Computed values

| Formula | Symmetry | System | Theory | Remark | Result |
|---|---|---|---|---|---|
| titanium molybdenum rhenium sulfide TiMo2ReS8 | Imm2, no. 44 | ε_[100] = -0.5%, uniaxial | PBE+D3(BJ) | - | distance from Ti to its farthest first-shell neighbor 2.433 angstrom; avg. transverse strain εT 0.095 % |
| C54 TiSi2 | - | (001) biaxial strain, ε = +3% | PBEsol | - | distance from Ti to its farthest first-shell neighbor 2.821 angstrom; perpendicular strain ε⊥ along the (001) normal -0.879 % |
| hafnium zirconium titanium oxide Hf2ZrTiO8 | C222, no. 21 | (001) biaxial strain, ε = +1.5% | PBEsol | - | distance from Ti to its farthest first-shell neighbor 2.052 angstrom; perpendicular strain ε⊥ along the (001) normal -1.831 % |
| TiO2(B) | C2/m, no. 12 | (001) biaxial strain, ε = +1.6% | PBEsol | - | distance from Ti to its farthest first-shell neighbor 2.136 angstrom; perpendicular strain ε⊥ along the (001) normal -1.155 % |
| titanium aluminum arsenide TiAlAs | Fdd2, no. 43 | - | r2SCAN | - | distance from Ti to its farthest first-shell neighbor 2.899 angstrom |
| HfTiO4 | Pmmm | -2.4% uniaxial strain along [100] | r2SCAN | - | distance from Ti to its farthest first-shell neighbor 2.058 angstrom; avg. transverse strain εT 0.779 % |
| hafnium zirconium titanium silicide HfZr2TiSi4 | Pmm2, no. 25 | P = 8 GPa | LDA | - | distance from Ti to its farthest first-shell neighbor 2.869 angstrom; dilatation ΔV/V -6.573 % |
| ZrTi3Si4 | Pm | -0.5% biaxial strain in the (001) plane | r2SCAN | - | distance from Ti to its farthest first-shell neighbor 2.853 angstrom; perpendicular strain ε⊥ along the (001) normal 0.430 % |
| titanium vanadium niobium oxide TiV2NbO8 | Cmm2, no. 35 | ε_[001] = -3%, uniaxial | PBEsol | - | distance from Ti to its farthest first-shell neighbor 1.978 angstrom; avg. transverse strain εT 0.917 % |
| ordered Hf0.25Ti0.75O2 | C222, no. 21 | (001) biaxial strain, ε = -1% | PBEsol | - | distance from Ti to its farthest first-shell neighbor 2.038 angstrom; perpendicular strain ε⊥ along the (001) normal 1.150 % |
| Ti3Nb intermetallic | Imm2, no. 44 | (100) biaxial strain, ε = -3% | PBE | - | distance from Ti to its farthest first-shell neighbor 2.975 angstrom; perpendicular strain ε⊥ along the (100) normal 2.246 % |
| TiSiO4 | P2, no. 3 | ε_[010] = +2.25%, uniaxial | r2SCAN | - | distance from Ti to its farthest first-shell neighbor 1.821 angstrom |
| TiNbCo4Al2 intermetallic | Pmm2, no. 25 | ε_[001] = +2%, uniaxial | PBEsol | - | distance from Ti to its farthest first-shell neighbor 2.755 angstrom; avg. transverse strain εT -0.754 % |
| hafnium titanium tantalum nitride HfTi2Ta3N6 | Pmm2, no. 25 | ε_[001] = +0.75%, uniaxial | PBE | - | distance from Ti to its farthest first-shell neighbor 2.274 angstrom; avg. transverse strain εT -0.222 % |
| magnesium titanium oxide Mg3Ti2O7 | Cmc21, no. 36 | (001) biaxial strain, ε = -1.2% | PBEsol | - | distance from Ti to its farthest first-shell neighbor 2.046 angstrom; perpendicular strain ε⊥ along the (001) normal 0.833 % |
| Ti2TaNbSi2Ge2 | Pmm2 | -1% biaxial strain in the (010) plane | PBE | - | distance from Ti to its farthest first-shell neighbor 3.068 angstrom; perpendicular strain ε⊥ along the (010) normal 0.718 % |
| ordered Zr0.25Ti0.75O2 | C222, no. 21 | ε_[010] = +1%, uniaxial | PBE | - | distance from Ti to its farthest first-shell neighbor 2.099 angstrom; avg. transverse strain εT -0.305 % |
| titanium vanadium silicide TiVSi4 | F222, no. 22 | (100) biaxial strain, ε = -2.4% | PBE | - | distance from Ti to its farthest first-shell neighbor 2.693 angstrom; perpendicular strain ε⊥ along the (100) normal 0.876 % |
| Ti2SiO6 | C2 | -3% uniaxial strain along [001] | PBEsol | - | distance from Ti to its farthest first-shell neighbor 1.820 angstrom |
| titanium niobium nitride Ti2NbN3 | Immm, no. 71 | - | PBE | - | distance from Ti to its farthest first-shell neighbor 2.157 angstrom |
| hafnium titanium nickel silicide HfTi2NiSi4 | Pm, no. 6 | P = 15 GPa | PBEsol | doubtful | distance from Ti to its farthest first-shell neighbor 2.792 angstrom |
| titanium niobium vanadium oxide Ti2NbVO8 | Immm, no. 71 | (010) biaxial strain, ε = -0.8% | PBEsol | - | distance from Ti to its farthest first-shell neighbor 1.964 angstrom; perpendicular strain ε⊥ along the (010) normal 0.287 % |
| Ti4CN3 | Pmmm, no. 47 | (001) biaxial strain, ε = +3% | PBEsol | - | distance from Ti to its farthest first-shell neighbor 2.172 angstrom; perpendicular strain ε⊥ along the (001) normal -1.724 % |
| hafnium zirconium titanium nitride HfZrTiN3 | Imm2, no. 44 | (001) biaxial strain, ε = -0.8% | PBE | - | distance from Ti to its farthest first-shell neighbor 2.223 angstrom; perpendicular strain ε⊥ along the (001) normal 0.590 % |